- AgRbSiCl₆ [P312, No. 149]: DFT (r2SCAN) (remark: without LO-TO splitting) ω_max(Γ) 395 cm-1
- Bi₃Al₂Ga [P3m1, No. 156]: optPBE-vdW lowest q = 0 optical phonon frequency ν_opt (minus sign if imaginary) 22.81 cm-1
- IrNiCoCu [P3m1]: revTPSS electronic DOS in a window of about ±0.2 eV centered on the Fermi energy 0.969 states/eV per atom, mean carrier speed at the Fermi energy 3.114 10⁵ m/s, near-EF spin polarization -38.39 %, largest local magnetic moment (spin contribution) 1.868 μB
- ReMoNb₂Te₈ [P3m1, No. 156]: MS0 (remark: doubtful: the cells may be in different spin or electronic states, so their differences needn't come from the stated change) electronic DOS in a window of about ±0.4 eV centered on the Fermi energy 0.446 states/eV per atom, near-EF spin polarization -11.08 %
- TaNi6Sb [P4/mmm]: DFT (r2SCAN) electronic DOS in a window of about ±0.2 eV centered on the Fermi energy 0.735 states/eV per atom, G_VRH 81.35 GPa, aggregate Young's modulus Y (VRH) 215.6 GPa, C11 300.1 GPa, C12 163.1 GPa, C13 162.8 GPa
- Hf₃ScC₂S₂ [P3m1, No. 156]: DFT (r2SCAN) length of lattice vector a 3.387 Å, cell length c 12.01 Å, ρ 9.302 g/cm3, nearest-neighbor distance averaged over all atoms 2.379 Å
- PbIrTe₄ [P2/m, No. 10]: OFR2 theoretical bandgap energy 0.00 eV
- Sn₄Ni₈CaSr [I422, No. 97]: DFT (r2SCAN) V/N 16.6 Å^3/atom
- Pd₆Se [R3̄m, No. 166]: PET-OMat-S (machine-learned potential) lowest q = 0 optical phonon frequency ν_opt (minus sign if imaginary) 33.69 cm-1
- Lu2GeBr2 [P-3m1]: HSE06+D3(BJ) theoretical lowest direct band-gap energy E_dir 1.072 eV
- BiF3 [P63/mmc], at 2.5 GPa: hybrid DFT (HSE06) theoretical bandgap energy 6.86 eV
- SnSi₄Ge₅ [Imm2, No. 44]: DFT (r2SCAN) hole effective mass (harmonic mean over directions) 0.129 m_e
- PbZrBaO₅ [C2/c, No. 15], +0.5% isotropic strain within the (100) plane: MACE-MPA-0 (machine-learned potential) V/N 17.5 Å^3/atom
- InMn₄Zr [F4̄3m, No. 216], ↑↑ spin arrangement: DFT (r2SCAN) theoretical bandgap energy 0.00 eV
- Si7Ge2Sn5 [R3m], at 3 GPa: hybrid DFT (HSE06) theoretical bandgap energy 0.51 eV
- Pt₆CrNb [P4/mmm, No. 123]: SevenNet-l3i5 (machine-learned potential) G_VRH 59.38 GPa, aggregate Young's modulus Y (VRH) 162.9 GPa, C11 269.7 GPa, C12 189.5 GPa, C13 179.3 GPa, C33 274.0 GPa